First-principles data

We ran optB88-vdW//rev-vdW-DF2 on the reaction MoO2F2(g) + H2O(g) → Mo(s) + 3/2 O2(g) + 2 HF(g) (remark: this method missed its lab check, putting depositions too far uphill) and found that its electronic reaction energy is 7.94 eV, its reaction free energy with each gas at 1 bar (200 °C) is 6.96 eV, its reaction free energy with each gas at 1 bar (300 °C) is 6.77 eV and its reaction free energy with each gas at 1 bar (400 °C) is 6.59 eV. We ran r2SCAN+rVV10//rev-vdW-DF2 on the reaction Ru(Me-amd)2(CO)2(g) + 2 H2O(g) → Ru(s) + 2 CH3NC(CH3)NCH2(g) + 2 CO2(g) + 3 H2(g) (Me-amd: N,N'-dimethylacetamidinate) (remark: this method missed its lab check, putting depositions too far uphill) and found that its electronic reaction energy is 3.56 eV, its reaction free energy with each gas at 1 bar (200 °C) is 0.48 eV, its reaction free energy with each gas at 1 bar (300 °C) is -0.01 eV and its reaction free energy with each gas at 1 bar (400 °C) is -0.52 eV.